According to DFT (PBEsol), Cl diffusion along the Σ13 (510)[001] symmetric tilt grain boundary in fcc Cu (remark: the same calculation in r2SCAN missed its lab check) has an E_seg relative to the most stable bulk Cu site (negative = bound) of -1.44 eV.